Relaxed structures from a DFT study of N on O's site next to Si on Al's site in Al2O3 (R-3c)

They can include metastable forms, forms that only their symmetry keeps from distorting, and reference structures, such as a clean host or a free molecule. Many lattices were held, and may come from another functional. Learned potentials proposed many of the starting structures, and made any amorphous part.

A supercell with the defect (31 Al, 1 N, 47 O and 1 Si atoms, charge +1, net moment 1 μB), relaxed in r2SCAN:
80
Lattice="4.7596 8.2438 0 9.5191 0 0 4.7596 -2.7479 -8.6642" pbc="T T T"
Al 9.513 -0.004 -8.422
Al 14.282 -0.005 -8.42
Al 11.909 4.108 -8.421
Al 16.663 4.133 -8.422
O 5.674 -1.394 -7.596
O 10.441 -1.377 -7.584
O 7.862 -0.115 -7.577
O 12.63 -0.112 -7.574
O 10.24 1.486 -7.588
O 12.838 2.724 -7.56
O 8.074 2.766 -7.592
O 10.258 4.002 -7.586
O 15.012 3.999 -7.583
O 12.628 5.598 -7.587
O 17.393 5.62 -7.562
O 15.031 1.457 -7.537
Al 7.195 1.401 -6.755
Al 11.878 1.359 -6.759
Al 9.53 5.48 -6.757
Al 14.281 5.488 -6.738
Al 7.133 -1.411 -6.288
Al 11.886 -1.366 -6.257
Al 9.535 2.759 -6.262
Al 14.297 2.736 -6.25
O 8.781 -1.493 -5.422
O 11.166 0.121 -5.418
O 13.415 1.3 -5.353
O 8.598 1.387 -5.426
O 6.421 2.647 -5.414
O 11.198 2.623 -5.423
O 13.555 4.219 -5.414
O 8.788 4.256 -5.422
O 10.96 5.476 -5.422
O 15.734 5.504 -5.413
O 4.02 -1.413 -5.348
N 6.297 0.049 -5.34
Al 9.502 -0.002 -4.584
Al 7.134 4.138 -4.568
Al 11.905 4.122 -4.573
Si 4.715 -0.017 -4.502
Al 7.123 1.414 -4.096
Al 11.868 1.386 -4.092
Al 9.517 5.47 -4.095
Al 14.273 5.497 -4.092
O 3.333 -0.006 -3.288
O 8.032 0.006 -3.28
O 10.236 1.261 -3.251
O 12.617 2.856 -3.251
O 12.616 5.388 -3.255
O 10.217 7.016 -3.277
O 15.001 6.989 -3.254
O 5.442 1.239 -3.249
O 7.862 2.87 -3.245
O 5.677 4.122 -3.249
O 10.437 4.118 -3.25
O 7.87 5.385 -3.247
Al 9.514 2.748 -2.398
Al 4.741 2.763 -2.401
Al 7.131 6.853 -2.404
Al 11.908 6.876 -2.407
Al 4.762 0.011 -1.863
Al 9.525 0.004 -1.93
Al 7.138 4.115 -1.92
Al 11.89 4.124 -1.926
O 1.667 -0.116 -1.106
O 6.417 -0.111 -1.081
O 4.019 1.488 -1.079
O 8.787 1.484 -1.087
O 6.209 2.739 -1.09
O 10.972 2.749 -1.081
O 4.024 4.01 -1.086
O 8.793 4.008 -1.069
O 6.417 5.604 -1.081
O 11.163 5.616 -1.094
O 8.601 6.866 -1.082
O 13.357 6.879 -1.091
Al 4.76 5.497 -0.252
Al 2.37 1.372 -0.249
Al 7.143 1.382 -0.238
Al 9.525 5.493 -0.237

A supercell with the defect (31 Al, 1 N, 47 O and 1 Si atoms, charge +1, net moment 1 μB), relaxed in HSE06:
80
Lattice="4.7596 8.2438 0 9.5191 0 0 4.7596 -2.7479 -8.6642" pbc="T T T"
Al 9.513 -0.005 -8.421
Al 14.283 -0.005 -8.419
Al 11.909 4.108 -8.419
Al 16.663 4.135 -8.422
O 5.674 -1.395 -7.596
O 10.441 -1.377 -7.584
O 7.861 -0.115 -7.577
O 12.63 -0.112 -7.574
O 10.24 1.486 -7.589
O 12.839 2.722 -7.559
O 8.076 2.769 -7.594
O 10.259 4.001 -7.586
O 15.012 3.999 -7.583
O 12.628 5.598 -7.587
O 17.394 5.621 -7.561
O 15.033 1.458 -7.538
Al 7.197 1.404 -6.761
Al 11.877 1.358 -6.76
Al 9.531 5.48 -6.758
Al 14.282 5.488 -6.739
Al 7.133 -1.412 -6.288
Al 11.887 -1.366 -6.255
Al 9.536 2.759 -6.261
Al 14.297 2.734 -6.248
O 8.78 -1.494 -5.422
O 11.165 0.122 -5.418
O 13.418 1.296 -5.35
O 8.597 1.387 -5.428
O 6.422 2.645 -5.414
O 11.199 2.622 -5.423
O 13.556 4.219 -5.414
O 8.788 4.257 -5.422
O 10.96 5.475 -5.422
O 15.735 5.504 -5.413
O 4.021 -1.41 -5.345
N 6.294 0.046 -5.337
Al 9.501 -0.002 -4.586
Al 7.134 4.139 -4.57
Al 11.905 4.122 -4.574
Si 4.711 -0.017 -4.493
Al 7.123 1.414 -4.095
Al 11.868 1.386 -4.092
Al 9.517 5.471 -4.095
Al 14.273 5.497 -4.092
O 3.333 -0.006 -3.288
O 8.032 0.007 -3.28
O 5.439 1.235 -3.252
O 10.236 1.261 -3.251
O 12.616 2.857 -3.251
O 10.436 4.119 -3.25
O 12.615 5.389 -3.256
O 10.214 7.019 -3.278
O 15.001 6.989 -3.254
O 7.862 2.87 -3.245
O 5.676 4.121 -3.249
O 7.87 5.385 -3.247
Al 9.514 2.748 -2.399
Al 4.74 2.762 -2.403
Al 7.13 6.852 -2.404
Al 11.908 6.877 -2.409
Al 4.762 0.01 -1.858
Al 9.525 0.005 -1.929
Al 7.139 4.115 -1.92
Al 11.889 4.125 -1.925
O 1.667 -0.117 -1.106
O 6.417 -0.111 -1.08
O 4.019 1.488 -1.079
O 8.787 1.485 -1.087
O 6.209 2.739 -1.091
O 10.972 2.749 -1.081
O 4.024 4.01 -1.086
O 8.794 4.008 -1.069
O 6.418 5.604 -1.081
O 11.163 5.617 -1.095
O 8.6 6.865 -1.081
O 13.357 6.88 -1.091
Al 2.369 1.372 -0.251
Al 4.76 5.497 -0.254
Al 7.144 1.383 -0.238
Al 9.527 5.492 -0.237

A supercell with the defect (31 Al, 1 N, 47 O and 1 Si atoms, charge +1, net moment 1 μB), relaxed in PBEsol:
80
Lattice="4.7596 8.2438 0 9.5191 0 0 4.7596 -2.7479 -8.6642" pbc="T T T"
Al 9.514 -0.004 -8.42
Al 14.281 -0.006 -8.419
Al 11.907 4.109 -8.418
Al 16.662 4.131 -8.418
O 5.675 -1.395 -7.598
O 10.442 -1.377 -7.585
O 7.862 -0.117 -7.578
O 12.63 -0.114 -7.574
O 10.24 1.487 -7.588
O 12.839 2.725 -7.561
O 8.074 2.764 -7.591
O 10.257 4.001 -7.586
O 15.01 3.998 -7.583
O 12.627 5.6 -7.587
O 17.391 5.621 -7.563
O 15.029 1.457 -7.536
Al 7.191 1.395 -6.751
Al 11.879 1.359 -6.759
Al 9.529 5.483 -6.758
Al 14.28 5.488 -6.741
Al 7.131 -1.405 -6.281
Al 11.887 -1.367 -6.255
Al 9.534 2.759 -6.26
Al 14.295 2.737 -6.248
O 8.783 -1.494 -5.422
O 4.024 -1.416 -5.352
O 11.167 0.122 -5.417
O 13.411 1.303 -5.357
O 8.599 1.388 -5.423
O 6.421 2.647 -5.415
O 11.199 2.622 -5.423
O 13.555 4.221 -5.414
O 8.787 4.257 -5.422
O 10.959 5.477 -5.422
O 15.733 5.503 -5.413
N 6.304 0.057 -5.342
Al 9.504 -0.001 -4.586
Al 7.134 4.137 -4.569
Al 11.905 4.122 -4.574
Si 4.723 -0.014 -4.507
Al 7.123 1.41 -4.096
Al 11.869 1.384 -4.089
Al 9.517 5.47 -4.095
Al 14.273 5.497 -4.09
O 3.335 -0.007 -3.288
O 8.034 0.005 -3.28
O 5.44 1.238 -3.251
O 12.616 2.858 -3.25
O 10.438 4.118 -3.25
O 12.615 5.387 -3.254
O 10.219 7.017 -3.278
O 15.001 6.99 -3.254
O 10.235 1.259 -3.25
O 7.861 2.87 -3.246
O 5.678 4.122 -3.248
O 7.87 5.384 -3.247
Al 9.513 2.747 -2.401
Al 4.741 2.763 -2.403
Al 7.132 6.853 -2.407
Al 11.908 6.876 -2.408
Al 4.761 0.011 -1.861
Al 9.527 0.003 -1.925
Al 7.138 4.115 -1.918
Al 11.89 4.123 -1.923
O 1.669 -0.118 -1.105
O 6.418 -0.113 -1.082
O 4.02 1.491 -1.079
O 8.787 1.485 -1.088
O 6.207 2.738 -1.091
O 10.971 2.749 -1.081
O 4.024 4.009 -1.085
O 8.794 4.006 -1.07
O 6.418 5.605 -1.08
O 11.162 5.617 -1.094
O 8.599 6.865 -1.084
O 13.355 6.879 -1.089
Al 4.759 5.496 -0.253
Al 2.371 1.372 -0.249
Al 7.142 1.381 -0.24
Al 9.524 5.494 -0.24

A supercell with the defect (31 Al, 1 N, 47 O and 1 Si atoms, charge +1, net moment 1 μB), relaxed in RPBE:
80
Lattice="4.7596 8.2438 0 9.5191 0 0 4.7596 -2.7479 -8.6642" pbc="T T T"
Al 9.513 -0.004 -8.42
Al 14.281 -0.005 -8.419
Al 11.908 4.109 -8.419
Al 16.662 4.132 -8.419
O 5.67 -1.394 -7.596
O 10.437 -1.377 -7.584
O 7.863 -0.113 -7.577
O 12.631 -0.11 -7.574
O 10.241 1.483 -7.588
O 12.835 2.725 -7.561
O 8.07 2.765 -7.591
O 10.259 4.005 -7.586
O 15.012 4.002 -7.583
O 12.629 5.596 -7.587
O 17.393 5.618 -7.562
O 15.031 1.454 -7.537
Al 7.191 1.396 -6.751
Al 11.879 1.359 -6.76
Al 9.53 5.482 -6.757
Al 14.28 5.488 -6.741
Al 7.132 -1.405 -6.282
Al 11.887 -1.366 -6.256
Al 9.534 2.759 -6.26
Al 14.295 2.736 -6.248
O 8.78 -1.49 -5.421
O 4.022 -1.413 -5.353
O 11.165 0.119 -5.417
O 13.416 1.303 -5.358
O 8.602 1.387 -5.424
O 11.197 2.626 -5.423
O 6.419 2.65 -5.415
O 13.554 4.217 -5.413
O 8.786 4.253 -5.422
O 10.964 5.477 -5.421
O 15.737 5.504 -5.413
N 6.302 0.053 -5.343
Al 9.503 -0.002 -4.586
Al 7.134 4.138 -4.569
Al 11.905 4.122 -4.574
Si 4.722 -0.014 -4.506
Al 7.123 1.41 -4.097
Al 11.869 1.384 -4.09
Al 9.518 5.47 -4.095
Al 14.273 5.497 -4.09
O 3.33 -0.006 -3.287
O 8.029 0.005 -3.28
O 5.444 1.241 -3.251
O 10.237 1.263 -3.25
O 12.619 2.853 -3.251
O 12.617 5.39 -3.254
O 10.222 7.013 -3.277
O 15.003 6.986 -3.254
O 7.864 2.867 -3.246
O 5.674 4.122 -3.248
O 10.434 4.118 -3.25
O 7.873 5.387 -3.247
Al 9.513 2.747 -2.401
Al 4.741 2.763 -2.403
Al 7.131 6.853 -2.406
Al 11.908 6.876 -2.408
Al 4.761 0.011 -1.862
Al 9.527 0.003 -1.926
Al 7.138 4.115 -1.918
Al 11.89 4.123 -1.923
O 1.667 -0.114 -1.105
O 6.416 -0.109 -1.082
O 4.018 1.487 -1.08
O 8.785 1.481 -1.088
O 6.211 2.738 -1.092
O 10.975 2.749 -1.08
O 4.022 4.013 -1.085
O 8.792 4.01 -1.07
O 6.416 5.602 -1.08
O 11.161 5.613 -1.094
O 8.603 6.865 -1.084
O 13.359 6.879 -1.089
Al 4.759 5.497 -0.253
Al 2.37 1.372 -0.249
Al 7.142 1.381 -0.24
Al 9.524 5.493 -0.239
